Simulation summary

sample 16 of the contact of amorphous Ti<sub>0.50</sub>Si<sub>0.50</sub> on silicon with Si replaced by B at plane 3, site 2 (4 Si neighbours)
functional: r2SCAN (our DFT code, unrelaxed, k points: 2)
energy change on segregation from the bulk: -0.38 eV
electron Schottky barrier shift Δφ<sub>Bn</sub>: 0.366 eV

sample 2 of the contact of amorphous Co<sub>0.50</sub>Si<sub>0.50</sub> on silicon with Si replaced by P at plane 2, site 1 (4 Si neighbours)
functional: r2SCAN (VASP, relaxed)
energy change on segregation from the bulk: -0.84 eV
electron Schottky barrier shift Δφ<sub>Bn</sub>: -0.320 eV
dopant-induced volume change ΔV: -1.45 Å3

As for Si in the film (site 10, with 4 Ti and 4 Si as neighbours) at a contact of amorphous Ti0.50Si0.50 on Si, sample 6
functional: HSE06+SOC
energy change on segregation from the bulk: -0.57 eV
electron Schottky barrier shift Δφ<sub>Bn</sub>: -0.028 eV

B_Ge at the a-Ti<sub>0.33</sub>(Si,Ge)0.67/Si<sub>0.5</sub>Ge<sub>0.5</sub> interface (layer 1, site 3, neighbors: 1 Ti + 2 Ge + 1 Si, sample 2)
functional: r2SCAN (VASP, relaxed, k points: 4)
energy change on segregation from the bulk: 0.52 eV
electron Schottky barrier shift Δφ<sub>Bn</sub>: -0.100 eV
dopant-induced volume change ΔV: -2.53 Å3